- Al3PtRu2 [P4/mmm]: LDA density of states within about 0.2 eV of the Fermi level 0.479 states/eV per atom
- Ni2GeO4 [Fd-3m]: vdW-DF2 largest spin moment on one atom 1.568 μB; vs expt.: ordered moment 2.2 μB (spinel, for Ni, neutron diffraction)
- InB4P5 [R3m]: r²SCAN formation energy -0.25 eV per atom
- PtW3Nb2 [Cmmm]: SevenNet-l3i5 (machine-learned potential) volume 16.6 Å³ per atom